## clean monoclinic HfO2(-111) slab, surface Hf atom (bonded to 6 O, and to F of the adsorbate; 1.1 Å below the adsorbate-free surface's top heavy atom) beside intact adsorbed CHF3, θ = 0.76 nm⁻²
PBEsol ΔSCF on r2SCAN+rVV10 geometries results
remark: its lab check passed, but had no case like this; less sure for a transition metal in a compound
hafnium 4f7/2 core-electron binding energy shift (ΔCEBE) from the same level in the substrate: 0.29 eV